Te1 Zr3 (space group I-4, #82), partner: sapphire(0001), face: (1 1 0)
functional: a learned potential, on a structure that it relaxed and DFT didn't
adhesion energy per unit area on α-Al2O3(0001) from a machine-learned interatomic potential (MLIP-optimized geometry, no DFT optimization): 1.39 J/m²